Calculated properties

Within PET-OMat-S (machine-learned potential), O5Pd2Y2 (P4_2/m, #84) is found to have a bulk modulus B_0 of 136 GPa.

GeS2 (P42/nmc) (+3% uniaxial strain along [001]) was studied in r²SCAN0, where its theoretical bandgap energy equals 3.34 eV. As measured, unstrained GeS2 (amorphous) has an optical gap of 3.07 eV (298 K, Tauc gap).

Ag2BaO3SeSi (Cmm2, #35) was studied in revPBE0, where its theoretical bandgap energy equals 2.12 eV.

Cu2O (Imma, #74) (+1% equibiaxial strain in (010), other strain components zero) was studied in r2SCAN, where its E(ε) − E(0) equals 0.367 meV per atom and its average of the two in-plane principal stresses (tension taken as positive) equals 0.746 GPa.

Within HSE06, INaO2Sr2 (R-3m, #166) (same cell size and shape as Sr2AgO2I) is found to have a theoretical smallest valence-to-conduction band gap at the same k-point of 2.711 eV.

CuNiO2 (R-3m, #166) was studied in HSE06, where its net magnetization equals 0.25 μ_B/atom.

ClLa2NO (P3m1, #156) was studied in PBEsol, where its theoretical bandgap energy equals 2.39 eV.

MnGeTe4 (C2/m) was studied in r2SCAN, where its DOS near E_F (about ±0.2 eV) equals 0.509 states/eV per atom, its degree of spin polarisation around E_F equals 18.52 % and its largest local magnetic moment (spin contribution) equals 3.572 μ_B.

BaMn3O4 (Cmmm) was studied in r2SCAN, where its largest local magnetic moment (spin contribution) equals 4.073 μ_B.

Within r2SCAN, cubic AlLaO3 (Pm-3m, #221) (biaxial ε_∥ = -2%, (001) plane) is found to have a mass per unit volume of 6.721 g/cm3, a nearest-neighbor distance averaged over all atoms of 2.021 angstrom, a min. O–1NN distance of 1.854 angstrom, a largest O–ligand distance in the first coordination shell of 1.921 angstrom and a strain along the (001) plane normal of 1.558 %. As measured, unstrained AlLaO3 (perovskite, R-3c) has a density of 6.532 g/cm³ (from unit-cell volume).

CaSiF6 (R-3) was studied in PET-MAD-S 1.6 (machine-learned potential) (remark: without LO-TO splitting), where its highest optical phonon frequency at Γ equals 706 cm^-1.

AgLuMo2O8 (P-3m1, #164) was studied in PET-OMat-S (machine-learned potential), where its volume per atom equals 17.0 Å³/atom.

Within r2SCAN, Al5Ru6Si (Cmmm, #65) is found to have a formation energy from the elements of -0.75 eV/atom.

Within v2-sregTM, Cd3Dy (I4/mmm) (+2.4% uniaxial strain along [110]) is found to have a net magnetization of 0.00 μ_B/atom.

CaMg2P2 (I4/mmm, #139) was studied in HSE06, where its volume per atom equals 21.3 Å³/atom.

Within PBEsol, BaCeMn2O6 (P4/mmm, #123) is found to have a mass per unit volume of 6.993 g/cm3, a nearest-neighbor distance averaged over all atoms of 2.071 angstrom, a lattice constant a of 3.855 angstrom, a c-axis length of 7.722 angstrom and an avg. NN distance at the Ce site (12 neighbors) of 2.632 angstrom.

Ca3Hf2O9Sn (P4/mmm, #123) (under 1.5 GPa pressure) was studied in r2SCAN, where its electron effective mass equals 0.42 mₑ.

Within r2SCAN, C2N4Si (Pn-3m, #224) (biaxial ε_∥ = +3.6%, (111) plane) is found to have a volume per atom of 20.1 Å³/atom.

CF3I (Cmce, #64) (under 1 GPa pressure) was studied in LDA, where its electron effective mass equals 5.81 mₑ.

Within HSE12, ScCuPb (P63mc) is found to have a DOS near E_F (about ±0.2 eV) of 0.121 states/eV per atom.

Within BLYP, pyrochlore Bi2Ir2O7 (remark: doubtful: it includes the strain energy of another functional's geometry) is found to have a formation energy from the elements of -1.05 eV/atom.

SrCrO2 (P4/mmm) (+2% biaxial strain in the (100) plane) was studied in vdW-DF2, where its largest local magnetic moment (spin contribution) equals 3.152 μ_B.

Lu2InGaC2O2 (P3m1) was studied in PBEsol, where its lowest optical phonon frequency at Γ (imaginary shown as negative) equals 53.57 cm^-1.

Ag2LaSn2 (I4/mmm, #139) was studied in SCAN+rVV10, where its volume per atom equals 24.1 Å³/atom.